{"formula": "GaN (space group P63mc) doped with 2.7×10²¹ cm⁻³ Sn (6.25% of the Ga sublattice)", "case": "periodically repeated neutral dopants, lattice constants fixed at the undoped r2SCAN values, no SOC", "xc": "LAK on r²SCAN geometries", "remark": "not checked against measurements; the Fermi level is uncertain", "Fermi level position above the CBM [eV]": 1.693}
{"formula": "InGaZnO₄ in the R3m structure with 11.1% Sb occupancy of the Zn positions (dopant density 1.4×10²¹ cm⁻³)", "case": "crystal with separate Ga and Zn layers, neutral dopants in a periodic supercell, undoped r2SCAN lattice parameters, without SOC", "xc": "LAK on r²SCAN geometries", "remark": "not checked against measurements", "Fermi level position above the CBM [eV]": 0.849}
{"formula": "F-43m 3C-SiC with P impurities filling 6.25% of the Si sites (N_P = 3.0×10²¹ cm⁻³)", "case": "periodically repeated neutral dopants, lattice constants fixed at the undoped r2SCAN values, no SOC", "xc": "HSE06 on r²SCAN geometries", "remark": "not checked against measurements", "Fermi level position above the CBM [eV]": 0.986}
{"formula": "In2O3 (Ia-3) with Sn on 3.12% of the In sites (9.5×10²⁰ cm⁻³)", "case": "periodic array of neutral dopants, site beside 6 O, at the undoped r2SCAN lattice, site symmetry -3, no spin-orbit coupling", "xc": "HSE06 on r²SCAN geometries", "remark": "not checked against measurements; another form is close in energy, and other methods may prefer it", "Fermi level position above the CBM [eV]": 1.218}
{"formula": "ZnO (P63mc) with Al on 2.78% of the Zn sites (1.2×10²¹ cm⁻³)", "case": "periodic array of neutral dopants, at the undoped r2SCAN lattice, no spin-orbit coupling", "xc": "HSE06 on r²SCAN geometries", "remark": "not checked against measurements", "Fermi level position above the CBM [eV]": 1.200}
{"formula": "InP (F-43m) with Se replacing 1.56% of the P atoms (3.1×10²⁰ cm⁻³)", "case": "regular array of uncharged dopant atoms, r2SCAN+rVV10-optimized cell of the undoped host, spin-orbit effects omitted", "xc": "TASK on r²SCAN geometries", "remark": "not checked against measurements", "height of the Fermi level above the conduction band bottom for rigid-band doping of the pure crystal to the same free-electron density [eV]": 0.641, "DOS at the Fermi level in the rigid-band approximation (undoped host, same electron density) [per eV per cm³]": 2.7e+21}
{"formula": "In₂O₃ (cubic, Ia-3) with 4.17% F occupancy of the O sublattice (1.9×10²¹ cm⁻³)", "case": "periodically repeated neutral dopants, lattice constants fixed at the undoped r2SCAN values, no SOC", "xc": "HSE06 on r²SCAN geometries", "remark": "not checked against measurements", "height of the Fermi level above the conduction band bottom for rigid-band doping of the pure crystal to the same free-electron density [eV]": 1.708, "DOS at the Fermi level in the rigid-band approximation (undoped host, same electron density) [per eV per cm³]": 2.3e+21}
{"formula": "GaAs (F-43m) with Se replacing 1.56% of the As atoms (3.4×10²⁰ cm⁻³)", "case": "periodically repeated neutral dopants, lattice constants fixed at the undoped r2SCAN values, no SOC", "xc": "DFT-r2SCAN", "remark": "not checked against measurements; the sampled k-points may miss some valleys", "Fermi level relative to the conduction band minimum of the undoped host at the same electron concentration with a jellium background [eV]": 0.623}
{"formula": "InGaZnO₄ in the R3m structure with 11.1% W occupancy of the Zn positions (dopant density 1.4×10²¹ cm⁻³)", "case": "Ga/Zn layer-ordered crystal, periodic neutral dopants on Cs sites, pristine r2SCAN cell, no SOC", "xc": "DFT-r2SCAN", "remark": "not checked against measurements", "height of the Fermi level above the conduction band bottom for rigid-band doping of the pure crystal to the same free-electron density [eV]": 1.875, "DOS at the Fermi level in the rigid-band approximation (undoped host, same electron density) [per eV per cm³]": 3.1e+21}
{"formula": "heavily doped Si (Fd-3m) with Te substituting for 1.85% of the host atoms (9.2×10²⁰ cm⁻³)", "case": "periodically repeated neutral dopants, lattice constants fixed at the undoped r2SCAN values, no SOC", "xc": "DFT-r2SCAN", "remark": "not checked against measurements", "Fermi level position above the CBM [eV]": 0.353}
{"formula": "heavily tantalum-doped SnO₂ (P42/mnm) with 3.12% tin-site substitution (8.6×10²⁰ cm⁻³)", "case": "periodically repeated neutral dopants, lattice constants fixed at the undoped r2SCAN values, no SOC", "xc": "DFT-r2SCAN", "remark": "not checked against measurements", "Fermi level relative to the conduction band minimum of the undoped host at the same electron concentration with a jellium background [eV]": 1.117}
{"formula": "InGaZnO₄ in the R3m structure with 2.78% F occupancy of the O positions (dopant density 1.4×10²¹ cm⁻³)", "case": "crystal with Ga and Zn in separate layers, periodic array of neutral dopants, site beside 1 Ga and 3 Zn, at the undoped r2SCAN lattice, site symmetry m, no spin-orbit coupling", "xc": "LAK on r²SCAN geometries", "remark": "not checked against measurements; another form is close in energy, and other methods may prefer it", "Fermi level position above the CBM [eV]": 1.301}
{"formula": "germanium (space group Fd-3m) with a substitutional antimony concentration of 1.4×10²¹ atoms/cm³ (3.12 at.%)", "case": "neutral dopants in a periodic supercell, undoped r2SCAN lattice parameters, without SOC, CBM taken at L", "xc": "LAK on r²SCAN geometries", "remark": "not checked against measurements", "height of the Fermi level above the conduction band bottom for rigid-band doping of the pure crystal to the same free-electron density [eV]": 0.487, "DOS at the Fermi level in the rigid-band approximation (undoped host, same electron density) [per eV per cm³]": 7.5e+21}
{"formula": "SiGe (F-43m) with Bi on 3.7% of the Ge sites (8.7×10²⁰ cm⁻³)", "case": "ordered alloy, periodic array of neutral dopants, at the undoped r2SCAN lattice, no spin-orbit coupling", "xc": "DFT-r2SCAN", "remark": "not checked against measurements", "Fermi level position above the CBM [eV]": 0.257}
{"formula": "SnO₂ (P42/mnm) with a substitutional chlorine concentration of 1.1×10²¹ cm⁻³ (2.08% of the oxygen positions)", "case": "periodic doping, neutral dopants in a C2v configuration, cell held at the pristine r2SCAN size and shape, no spin-orbit interaction", "xc": "HSE06 on r²SCAN geometries", "remark": "not checked against measurements; another form is close in energy, and other methods may prefer it", "Fermi level position above the CBM [eV]": 1.347}
{"formula": "GaAs (F-43m) with S replacing 1.56% of the As atoms (3.4×10²⁰ cm⁻³)", "case": "periodically repeated neutral dopants, lattice constants fixed at the undoped r2SCAN values, no SOC", "xc": "DFT-r2SCAN", "remark": "not checked against measurements", "height of the Fermi level above the conduction band bottom for rigid-band doping of the pure crystal to the same free-electron density [eV]": 0.624, "DOS at the Fermi level in the rigid-band approximation (undoped host, same electron density) [per eV per cm³]": 2.4e+21}
{"formula": "ZnO (P63mc) with Y on 6.25% of the Zn sites (2.6×10²¹ cm⁻³)", "case": "periodic array of neutral dopants, at the undoped r2SCAN lattice, no spin-orbit coupling", "xc": "LAK on r²SCAN geometries", "remark": "not checked against measurements", "height of the Fermi level above the conduction band bottom for rigid-band doping of the pure crystal to the same free-electron density [eV]": 1.737, "DOS at the Fermi level in the rigid-band approximation (undoped host, same electron density) [per eV per cm³]": 3.3e+21}
{"formula": "As-substituted Si₃Ge (P-4m2, 1.56% of Ge atoms replaced, dopant density 1.9×10²⁰ cm⁻³)", "case": "long-range-ordered alloy, regularly spaced neutral dopants, constrained to the pristine r2SCAN cell, no SO coupling", "xc": "LAK on r²SCAN geometries", "remark": "not checked against measurements", "height of the Fermi level above the conduction band bottom for rigid-band doping of the pure crystal to the same free-electron density [eV]": 0.202, "DOS at the Fermi level in the rigid-band approximation (undoped host, same electron density) [per eV per cm³]": 2.4e+21}
{"formula": "heavily Sn-doped GaN (P6₃mc) at a doping level of 6.1×10²⁰ cm⁻³ (1.39% of Ga replaced)", "case": "periodically repeated neutral dopants, lattice constants fixed at the undoped r2SCAN values, no SOC", "xc": "LAK on r²SCAN geometries", "remark": "not checked against measurements", "height of the Fermi level above the conduction band bottom for rigid-band doping of the pure crystal to the same free-electron density [eV]": 0.929, "DOS at the Fermi level in the rigid-band approximation (undoped host, same electron density) [per eV per cm³]": 1.3e+21}
{"formula": "heavily Se-doped GaN (P6₃mc) at a doping level of 9.2×10²⁰ cm⁻³ (2.08% of N replaced)", "case": "periodically repeated neutral dopants, lattice constants fixed at the undoped r2SCAN values, no SOC", "xc": "HSE06 on r²SCAN geometries", "remark": "not checked against measurements", "Fermi level relative to the conduction band minimum of the undoped host at the same electron concentration with a jellium background [eV]": 1.187}
{"formula": "Br-substituted 2H-MoSe₂ (P63/mmc, 6.25% of the Se sublattice, 2.0×10²¹ dopants/cm³)", "case": "layered bulk, neutral dopants in a periodic supercell, undoped r2SCAN+rVV10 lattice parameters, without SOC", "xc": "r²SCAN on r²SCAN+rVV10 geometries", "remark": "not checked against measurements; the sampled k-points may miss some valleys", "Fermi level relative to the conduction band minimum of the undoped host at the same electron concentration with a jellium background [eV]": 0.240}
{"formula": "SiGe (F-43m) with Sb replacing 1.56% of the Si atoms (3.7×10²⁰ cm⁻³)", "case": "long-range-ordered alloy, regularly spaced neutral dopants, constrained to the pristine r2SCAN cell, no SO coupling", "xc": "TASK on r²SCAN geometries", "remark": "not checked against measurements", "Fermi level relative to the conduction band minimum of the undoped host at the same electron concentration with a jellium background [eV]": 0.148}
{"formula": "InP (F-43m) with S on 3.12% of the P sites (6.1×10²⁰ cm⁻³)", "case": "periodic array of neutral dopants, at the undoped r2SCAN+rVV10 lattice, no spin-orbit coupling", "xc": "DFT-r2SCAN", "remark": "not checked against measurements; the sampled k-points may miss some valleys", "Fermi level relative to the conduction band minimum of the undoped host at the same electron concentration with a jellium background [eV]": 0.919}
{"formula": "SnO₂ (P42/mnm) with a substitutional niobium concentration of 1.7×10²¹ cm⁻³ (6.25% of the tin positions)", "case": "periodically repeated neutral dopants, lattice constants fixed at the undoped r2SCAN values, no SOC", "xc": "DFT-r2SCAN", "remark": "not checked against measurements; dopant states pin the Fermi level, so the carrier count is an estimate", "Fermi level position above the CBM [eV]": 0.603}
{"formula": "SnO₂ (P42/mnm) with a substitutional tungsten concentration of 1.7×10²¹ cm⁻³ (6.25% of the tin positions)", "case": "periodically repeated neutral dopants, lattice constants fixed at the undoped r2SCAN values, no SOC", "xc": "LAK on r²SCAN geometries", "remark": "not checked against measurements; dopant states pin the Fermi level, so the carrier count is an estimate", "Fermi level position above the CBM [eV]": 0.807}
{"formula": "β-Ga2O3 (C2/m) with Sn on 4.17% of the Ga sites (1.6×10²¹ cm⁻³)", "case": "periodic array of neutral dopants, site beside 6 O, at the undoped r2SCAN lattice, site symmetry m, no spin-orbit coupling", "xc": "LAK on r²SCAN geometries", "remark": "not checked against measurements", "height of the Fermi level above the conduction band bottom for rigid-band doping of the pure crystal to the same free-electron density [eV]": 1.339, "DOS at the Fermi level in the rigid-band approximation (undoped host, same electron density) [per eV per cm³]": 2.3e+21}
{"formula": "heavily fluorine-doped SnO₂ (P42/mnm) with 1.56% oxygen-site substitution (8.6×10²⁰ cm⁻³)", "case": "periodically repeated neutral dopants, lattice constants fixed at the undoped r2SCAN values, no SOC", "xc": "HSE06 on r²SCAN geometries", "remark": "not checked against measurements", "height of the Fermi level above the conduction band bottom for rigid-band doping of the pure crystal to the same free-electron density [eV]": 1.130, "DOS at the Fermi level in the rigid-band approximation (undoped host, same electron density) [per eV per cm³]": 1.4e+21}
{"formula": "GaAs (F-43m) with Te replacing 1.56% of the As atoms (3.4×10²⁰ cm⁻³)", "case": "periodically repeated neutral dopants, lattice constants fixed at the undoped r2SCAN values, no SOC", "xc": "LAK on r²SCAN geometries", "remark": "not checked against measurements; the sampled k-points may miss some valleys", "Fermi level position above the CBM [eV]": 0.468}
{"formula": "ZnO (P63mc) with B on 2.78% of the Zn sites (1.2×10²¹ cm⁻³)", "case": "periodic array of neutral dopants, at the undoped r2SCAN lattice, no spin-orbit coupling", "xc": "TASK on r²SCAN geometries", "remark": "not checked against measurements", "Fermi level relative to the conduction band minimum of the undoped host at the same electron concentration with a jellium background [eV]": 1.150}
{"formula": "F-43m 3C-SiC with P impurities filling 6.25% of the C sites (N_P = 3.0×10²¹ cm⁻³)", "case": "periodically repeated neutral dopants, lattice constants fixed at the undoped r2SCAN values, no SOC", "xc": "LAK on r²SCAN geometries", "remark": "not checked against measurements", "Fermi level relative to the conduction band minimum of the undoped host at the same electron concentration with a jellium background [eV]": 0.952}
{"formula": "ZnO (P63mc) with H on 2.78% of the O sites (1.2×10²¹ cm⁻³)", "case": "periodic array of neutral dopants, at the undoped r2SCAN lattice, site symmetry 3m, no spin-orbit coupling", "xc": "HSE06 on r²SCAN geometries", "remark": "not checked against measurements; another form is close in energy, and other methods may prefer it", "height of the Fermi level above the conduction band bottom for rigid-band doping of the pure crystal to the same free-electron density [eV]": 1.175, "DOS at the Fermi level in the rigid-band approximation (undoped host, same electron density) [per eV per cm³]": 1.9e+21}
{"formula": "InGaZnO₄ in the R3m structure with 11.1% Zr occupancy of the Zn positions (dopant density 1.4×10²¹ cm⁻³)", "case": "crystal with separate Ga and Zn layers, neutral dopants in a periodic supercell, undoped r2SCAN lattice parameters, without SOC", "xc": "HSE06 on r²SCAN geometries", "remark": "not checked against measurements", "Fermi level relative to the conduction band minimum of the undoped host at the same electron concentration with a jellium background [eV]": 2.001}